Calculations on Mo substituting for Ni at the Σ11 (113)[1-10] symmetric tilt grain boundary in fluorite NiSi2 (most stable site, one solute atom per 0.72 nm²) with r²SCAN yield a smallest Mo-Si spacing around the Mo solute of 2.48 angstrom, a Q$_{Bader}$(Mo solute) of 0.06 e and a Voronoi polyhedral volume of the Mo solute atom of 14.2 Å^3.